At the DFT-HSE06 level, tetragonal SrMg₂PtSi [I4mm, No. 107] shows a computed energy band gap of 0.00 eV.
According to r2SCAN+D4, orthorhombic Ag₂AsSe₃ [Imm2, No. 44] has a computed energy band gap of 0.00 eV.
At the optB86b-vdW level, the (100) surface of Mg6RhAg [I4/mmm] (11.4 Å film) shows a computed energy band gap of 0.00 eV.
At the optB88-vdW level, tetragonal Ta₈Rh₂GaSn [P422, No. 89] shows a computed energy band gap of 0.00 eV.
At the DFT-HSE06 level, a (112̄0)-oriented surface of trigonal BaV₂CoO₈ [P3̄, No. 147] (7.7 Å film) shows a computed energy band gap of 2.30 eV.
According to DFT-HSE06, a (110)-oriented surface of cubic SrCaPtAu [F4̄3m, No. 216] (10.2 Å film) has a computed energy band gap of 0.00 eV.
At the r2SCAN+D3(BJ)+SOC level, orthorhombic Ba₂AuSe [Cmcm, No. 63] shows a computed energy band gap of 0.00 eV.
According to DFT-PBEsol, trigonal ZrHf₂Se₆ [P3̄1m, No. 162] has a computed energy band gap of 0.34 eV.